At the DFT-r2SCAN level, MoPb2 [P6222] shows an energy of formation of 0.70 eV per atom.